Calculated properties

Calculations on monoclinic ordered Ge0.875Si0.125 (Cm, No. 8) (under +2.25% shear between [100] and [010]) with r2SCAN meta-GGA (remark: without LO-TO splitting) yield a top optical phonon of 393 cm⁻¹.
With DFT-LDA, we obtain for rhombohedral Au8OF6 (R-3, No. 148) a density of states within about 0.4 eV of the Fermi level of 0.455 states/eV per atom.
Calculations on orthorhombic PdNi3Si4 (Amm2, No. 38) (+2% biaxial strain parallel to (100)) with HSE06 hybrid DFT yield a calculated band gap of 0.00 eV.
Calculations on monoclinic ordered Ba0.5Sr1.5MgSbAs (Cm, No. 8) with r2SCAN meta-GGA yield a mean distance from Sb to its 2 nearest neighbours of 3.019 Å and a mean distance from As to its 2 nearest neighbours of 2.694 Å.